The (111) surface of Sc3IrC4 in C2/m was studied in r²SCAN, where its workfunction equals 2.85 eV.